| formula | symmetry | case | theory | remark | result |
|---|---|---|---|---|---|
| AlN | - | Ca$_{\mathrm{Al}}$-V$_{\mathrm{Al}}$ complex, spin state with total moment 0 μB for defect charge 0 and 1 μB for defect charge -1 | HSE06 | a lower electronic state was found; such values missed their lab check | relaxation energy (charge 0, from the geometry of charge -1) 1.11 eV; Huang Rhys factor (charge 0, from the geometry of charge -1) 17; effective phonon energy (charge 0, along the 0/-1 configuration coordinate) 59 meV; relaxation energy (charge -1, from the geometry of charge 0) 1.14 eV; Huang Rhys factor (charge -1, from the geometry of charge 0) 19; effective phonon energy (charge -1, along the 0/-1 configuration coordinate) 55 meV |
| 4H-SiC | - | Si$_{\mathrm{C}}$-F$_{\mathrm{i}}$ complex, hexagonal C site, spin moment 0 μB in charge state +1 and 1 μB in charge state 0, metastable in charge state +1 | HSE06 | one charge is never the lowest (negative U); such values missed their lab check | relaxation energy (charge +1, from the geometry of charge 0) 1.53 eV |
| zinc-blende CdTe | F-43m | interstitial Te, net spin 1 μB at charge +1 and 0 μB at charge 0 | DD-r²SCAN | such values missed their lab check | relaxation energy (charge +1, from the geometry of charge 0) 0.24 eV; Huang Rhys factor (charge +1, from the geometry of charge 0) 46; effective phonon energy (charge +1, along the +1/0 configuration coordinate) 5 meV; relaxation energy (charge 0, from the geometry of charge +1) 0.29 eV; Huang Rhys factor (charge 0, from the geometry of charge +1) 38; effective phonon energy (charge 0, along the +1/0 configuration coordinate) 7 meV |
| wurtzite BeO | #186 | F$_{\mathrm{O}}$ defect, overall spin moment 1 μB when the defect charge is -2, 0 μB when it is -3, metastable arrangement when it is -3 | HSE06 | one charge is never the lowest (negative U); such values missed their lab check | relaxation energy (charge -2, from the geometry of charge -3) 1.66 eV; Huang Rhys factor (charge -2, from the geometry of charge -3) 31; effective phonon energy (charge -2, along the -2/-3 configuration coordinate) 45 meV; relaxation energy (charge -3, from the geometry of charge -2) 1.94 eV; Huang Rhys factor (charge -3, from the geometry of charge -2) 33; effective phonon energy (charge -3, along the -2/-3 configuration coordinate) 52 meV |
| ordered Hf$_{0.5}$Zr$_{0.5}$O$_2$ | #7 | Sc$_{\mathrm{Hf}}$ defect, spin state with total moment 1 μB for defect charge 0 and 0 μB for defect charge -1 | HSE06 | the same atoms are lower as another defect; from an extrapolated curve; such values missed their lab check | relaxation energy (charge 0, from the geometry of charge -1) 1.05 eV; Huang Rhys factor (charge 0, from the geometry of charge -1) 28 |
| monoclinic HfO$_2$ | #14 | C$_{\mathrm{O}}$-Sn$_{\mathrm{Hf}}$ complex, on O bonded to 3 Hf at 2.08 Å on average, magnetization 1 μB per cell at charge +1 and 2 μB per cell at charge 0 | HISS | one charge is never the lowest (negative U); the spin is unsure; such values missed their lab check | relaxation energy (charge +1, from the geometry of charge 0) 2.56 eV |
| rutile TiO2 | P42/mnm | Y on Ti's site, net spin 1 μB at charge 0 and 0 μB at charge -1 | DD-r²SCAN | depends on the cell's size; from an extrapolated curve; such values missed their lab check | relaxation energy (charge 0, from the geometry of charge -1) 1.12 eV; Huang Rhys factor (charge 0, from the geometry of charge -1) 29 |
| Si | - | Au$_{\mathrm{Si}}$-S$_{\mathrm{Si}}$ complex, spin state with total moment 2 μB for defect charge +1 and 1 μB for defect charge 0 | HISS | the spin is unsure; such values missed their lab check | relaxation energy (charge +1, from the geometry of charge 0) 0.19 eV; Huang Rhys factor (charge +1, from the geometry of charge 0) 12; effective phonon energy (charge +1, along the +1/0 configuration coordinate) 16 meV; relaxation energy (charge 0, from the geometry of charge +1) 0.17 eV; Huang Rhys factor (charge 0, from the geometry of charge +1) 11; effective phonon energy (charge 0, along the +1/0 configuration coordinate) 15 meV |
| BN | F-43m | Fe on B's site, net spin 4 μB at charge +1 and 5 μB at charge 0, in a metastable form at charge +1 | HSE06 | a lower electronic state was found; such values missed their lab check | relaxation energy (charge +1, from the geometry of charge 0) 0.39 eV; Huang Rhys factor (charge +1, from the geometry of charge 0) 3.8; effective phonon energy (charge +1, along the +1/0 configuration coordinate) 82 meV; relaxation energy (charge 0, from the geometry of charge +1) 0.46 eV; Huang Rhys factor (charge 0, from the geometry of charge +1) 4.2; effective phonon energy (charge 0, along the +1/0 configuration coordinate) 94 meV |
| alpha-Al$_2$O$_3$ | #167 | Ta$_{\mathrm{Al}}$ defect, spin state with total moment 2 μB for defect charge 0 and 3 μB for defect charge -1 | HISS | such values missed their lab check | relaxation energy (charge 0, from the geometry of charge -1) 1.15 eV; Huang Rhys factor (charge 0, from the geometry of charge -1) 14; effective phonon energy (charge 0, along the 0/-1 configuration coordinate) 76 meV; relaxation energy (charge -1, from the geometry of charge 0) 1.15 eV; Huang Rhys factor (charge -1, from the geometry of charge 0) 14; effective phonon energy (charge -1, along the 0/-1 configuration coordinate) 74 meV |
| bixbyite In2O3 | Ia-3 | Zn on In's site, on the In site with 6 O neighbours at a mean 2.19 Å, net spin 2 μB at charge +1 and 1 μB at charge 0 | HSE06 | the same atoms are lower as another defect; such values missed their lab check | relaxation energy (charge +1, from the geometry of charge 0) 0.66 eV; Huang Rhys factor (charge +1, from the geometry of charge 0) 21; effective phonon energy (charge +1, along the +1/0 configuration coordinate) 25 meV; relaxation energy (charge 0, from the geometry of charge +1) 1.14 eV; Huang Rhys factor (charge 0, from the geometry of charge +1) 34; effective phonon energy (charge 0, along the +1/0 configuration coordinate) 30 meV |
| beta-Si$_3$N$_4$ | - | C$_{\mathrm{Si}}$-V$_{\mathrm{N}}$ complex, 3-coordinate N site, mean N–Si bond length 1.74 Å, spin-only moments 1 μB (charge -2) and 0 μB (charge -3), charge -2 in a higher-lying local minimum | DD-r²SCAN | it has rearranged away from the named sites; the same atoms are lower as another defect; such values missed their lab check | relaxation energy (charge -2, from the geometry of charge -3) 1.44 eV; Huang Rhys factor (charge -2, from the geometry of charge -3) 22; effective phonon energy (charge -2, along the -2/-3 configuration coordinate) 60 meV; relaxation energy (charge -3, from the geometry of charge -2) 1.05 eV; Huang Rhys factor (charge -3, from the geometry of charge -2) 16; effective phonon energy (charge -3, along the -2/-3 configuration coordinate) 57 meV |
| Si$_2$N$_2$O | #36 | B$_{\mathrm{Si}}$ defect, spin state with total moment 2 μB for defect charge +1 and 1 μB for defect charge 0 | HSE06 | from an extrapolated curve; such values missed their lab check | relaxation energy (charge +1, from the geometry of charge 0) 0.81 eV; Huang Rhys factor (charge +1, from the geometry of charge 0) 11 |
| c-BAs | - | Ni$_{\mathrm{B}}$ defect, spin state with total moment 3 μB for defect charge 0 and 2 μB for defect charge -1 | DD-r²SCAN | such values missed their lab check | relaxation energy (charge 0, from the geometry of charge -1) 0.17 eV; Huang Rhys factor (charge 0, from the geometry of charge -1) 8.7; effective phonon energy (charge 0, along the 0/-1 configuration coordinate) 19 meV; relaxation energy (charge -1, from the geometry of charge 0) 0.15 eV; Huang Rhys factor (charge -1, from the geometry of charge 0) 8.0; effective phonon energy (charge -1, along the 0/-1 configuration coordinate) 19 meV |
| GaN | - | B$_{\mathrm{Ga}}$-Fe$_{\mathrm{Ga}}$ complex, spin state with total moment 5 μB for defect charge 0 and 4 μB for defect charge -1 | DD-r²SCAN | such values missed their lab check | relaxation energy (charge 0, from the geometry of charge -1) 0.58 eV; Huang Rhys factor (charge 0, from the geometry of charge -1) 8.7; effective phonon energy (charge 0, along the 0/-1 configuration coordinate) 61 meV; relaxation energy (charge -1, from the geometry of charge 0) 0.56 eV; Huang Rhys factor (charge -1, from the geometry of charge 0) 8.8; effective phonon energy (charge -1, along the 0/-1 configuration coordinate) 58 meV |
| ZnO | - | P$_{\mathrm{O}}$ defect, overall spin moment 0 μB when the defect charge is +5, 1 μB when it is +4, metastable arrangement when it is +5 | r²SCAN | it has rearranged away from the named sites; the same atoms are lower as another defect; one charge is never the lowest (negative U); an unsure charge correction; such values missed their lab check | relaxation energy (charge +5, from the geometry of charge +4) 1.12 eV; Huang Rhys factor (charge +5, from the geometry of charge +4) 69; effective phonon energy (charge +5, along the +5/+4 configuration coordinate) 14 meV; effective phonon energy (charge +4, along the +5/+4 configuration coordinate) 15 meV |